| crystal | symmetry | theory | result |
|---|---|---|---|
| InAl2N3 | P3m1, trigonal | r²SCAN | theoretical band gap 1.59 eV |
| In2SnTe2S3 | P1, triclinic | PBEsol | shear modulus (Hill average) 6.91 GPa; Young's modulus (Hill average) 17.78 GPa; highest zone-centre vibration of the computed cell 355.0 cm⁻¹; Poisson's ratio (Hill average) 0.287; longitudinal speed of sound in a polycrystal 2.326 km/s; transverse speed of sound in a polycrystal 1.270 km/s |